BaHgPH [P4/nmm]; PBEsol+D3(BJ) (remark: doubtful: it includes the strain energy of another functional's geometry); formation energy -0.5 eV per atom
YPtAu₂ [P4/mmm]; PET-OMAD-S (machine-learned potential) (remark: without LO-TO splitting); highest zone-center phonon 183 cm⁻¹
CsRbK₂S₂ [P4mm]; r2SCAN+D3(BJ); hole mass (harmonic mean over directions) 1.735 m_e
W₈Al₃C [P422]; HSE (remark: doubtful: the cell and its end members may not have kept one structure); energy of mixing from W2Al and W2C in the I4/mcm structure 66.48 meV/atom
Rh₃Pt₃Au₂Zn₄ [I4/mmm], -2.4% uniaxial strain parallel to [001]; DFT-LDA; computed band gap 0.0 eV
Nb₄Au [Fmmm]; HSE; lowest optical phonon at the zone centre (negative if imaginary) 45.15 cm⁻¹
ScGaAlN₃ [Imm2]; GGA-PBEsol; formation energy -1.1 eV per atom
Cu2InAlSe2S2 [P1]; DFT-LDA (remark: doubtful: it includes the strain energy of another functional's geometry); formation energy -0.6 eV per atom
HfAg [P4/nmm]; r²SCAN; density 12.31 g/cm³; mean distance to the nearest neighbour 2.879 Å; mean distance from Ag to its 9 nearest neighbours 2.907 Å
CdHgZn3Te5 [R3m]; PET-OMAD-S (machine-learned potential); lowest optical phonon at the zone centre (negative if imaginary) 19.50 cm⁻¹
CdZnGeSe₄ [I4̄], +2.4% uniaxial strain parallel to [100]; r²SCAN; lattice constant c 11.70 Å; density 5.205 g/cm³; mean distance to the nearest neighbour 2.438 Å; shortest distance from Se to its first shell of neighbours 2.383 Å; longest distance from Se to its first shell of neighbours 2.645 Å; mean transverse strain -0.954 %
Sr3Sc2O7 [I4/mmm], on the lattice of Ba3Sc2O7; MACE-MPA-0 (machine-learned potential) (remark: without LO-TO splitting); highest zone-center phonon 522 cm⁻¹
Pd₅AuIn₂ [I4/mmm]; r2SCAN+SOC; formation energy -0.5 eV per atom
Li₃AgBr₃I [Cm]; GGA-PBEsol; elastic Debye temperature 134.5 K
Sr₂AlBiO₆ [I4/m]; AK13 (remark: doubtful); hole mass (harmonic mean over directions) 1.450 m_e
Mg₂Zn₃Se₅ [R3m]; GGA-PBEsol; static dielectric constant 9
BeOsPb [I4mm]; GGA-PBEsol; lowest optical phonon at the zone centre (negative if imaginary) 68.87 cm⁻¹
Li2SrTiO4 [I-42m]; GGA-PBEsol; formation energy -2.8 eV per atom
BaSrZn₂O₂S₂ [P3m1]; r2SCAN+D3(BJ); lowest optical phonon at the zone centre (negative if imaginary) 57.80 cm⁻¹; mean electronic relative permittivity 4.509; long-wavelength refractive index (mean over directions) 2.123; birefringence (extraordinary less ordinary index) -0.187
Mg₂Zn₄Se₃S₂Te [P1]; DFT-LDA; formation energy -0.9 eV per atom
Sr₂PbSiCl₂ [C2/c]; HISS; highest zone-centre vibration of the computed cell 337.0 cm⁻¹
BaSrCdSb2 [Cm]; GGA-PBEsol; electron effective mass 0.13 electron masses
Mg₂STe [I4̄2d]; MACE-MPA-0 (machine-learned potential); volume 28 Å³ per atom
CdCuTeF [P4/nmm]; PET-MAD-S 1.6 (machine-learned potential); formation energy -1.0 eV per atom
Ag₃B [P6₃22], cell parameters taken from Pd₃B; r²SCAN; mean distance to the nearest neighbour 2.110 Å; mean distance from the Ag site to its 2 nearest neighbours 2.110 Å
Cs₃Au₂Br [P4/mmm]; GGA-PBEsol; computed smallest direct gap 2.084 eV
pyrite-type SnN₂; HSE12s; computed smallest direct gap 2.745 eV
KNaIn₂I₃Br [Pm]; HSE; mean distance from I to its 6 nearest neighbours 3.492 Å; mean distance from Br to its 6 nearest neighbours 3.366 Å
CdSnBiSb [Cm]; HSE; density of states within about 0.4 eV of the Fermi level 0.214 states/eV per atom
CdSnAs₂ [P4̄m2]; GGA-PBEsol; computed band gap 0.0 eV; vs observed: CdSnAs2 (chalcopyrite, I-42d): band gap 0.26 eV (298 K)
Ir₄P₄Te₃S [R3], biaxially strained by +1.5% in the (0001) plane; HSE; computed smallest direct gap 2.177 eV; energy relative to the unstrained cell 7.606 meV/atom; mean in-plane stress, positive in tension 4.513 GPa
In₅NP₂As₂ [R3m]; GAM (remark: without LO-TO splitting); highest zone-center phonon 466 cm⁻¹